Compound; Case; Theory; Remark; Quadrupole coupling C_Q of ⁶⁷Zn [MHz]; Field-gradient asymmetry η
InGaZnO4 in a low-density amorphous state at 5.53 g/cm³; "Zn atom (bonded to 4 O; 3.54 Å from the defect) at an O vacancy holding two H (charge 0; as two H on metals; the missing O was bonded to 2 In, 1 Ga and 1 Zn; nearest metals Ga at 1.7 Å, Zn at 2.1 Å, In at 2.5 Å, In at 2.8 Å and Ga at 2.9 Å)"; r²SCAN; "such values missed their lab check; a learned potential made the glass"; 32.2; 0.32